DFT results

According to HSE06+D3, reedmergnerite (BNaO<sub>8</sub>Si<sub>3</sub>) has a modulus of elasticity in shear (isotropic) of 52.0 GPa, an E (polycrystalline average) of 128 GPa, an isotropic Poisson's ratio of 0.232, a C11 of 235 GPa, a C12 of 13.9 GPa and a C13 of 53.0 GPa.
At the revPBE+D3 level, h-holmium manganite shows a modulus of elasticity in shear (isotropic) of 71.5 GPa, an E (polycrystalline average) of 186 GPa, an isotropic Poisson's ratio of 0.303, a C11 of 213 GPa, a C12 of 107 GPa and a C13 of 122 GPa.
According to vdW-DF-cx, corundum-type V2O3 (R-3c) has a modulus of elasticity in shear (isotropic) of 119 GPa, an E (polycrystalline average) of 307 GPa, an isotropic Poisson's ratio of 0.294, a C11 of 359 GPa, a C12 of 158 GPa and a C13 of 201 GPa. Experiment gives it a shear modulus of 80.18 GPa (α-Al2O3 type (trigonal), single crystal, 273 K, Hill average, ultrasonic pulse), a Poisson's ratio of 0.294 (α-Al2O3 type (trigonal), single crystal, 298 K, Hill average, ultrasonic pulse), a C11 of 256 GPa (high-temperature metallic phase, 273 K), a C12 of 71 GPa (trigonal, single crystal, 293 K, ultrasonic) and a C13 of 148 GPa (trigonal, single crystal, 293 K, ultrasonic).
According to AM05, calcite (calcium carbonate) has a modulus of elasticity in shear (isotropic) of 32.4 GPa, an E (polycrystalline average) of 85.0 GPa, an isotropic Poisson's ratio of 0.313, a C11 of 149 GPa, a C12 of 58.3 GPa and a C13 of 53.4 GPa. Measurements on it find a shear modulus of 32 GPa (calcite, isotropic polycrystal average), a Young's modulus of 84 GPa (calcite, polycrystal, quasi-isotropic average), a Poisson's ratio of 0.31 (calcite), a C11 of 144 GPa (calcite), a C12 of 55.78 GPa (calcite, single crystal, 300 K) and a C13 of 53.5 GPa (calcite).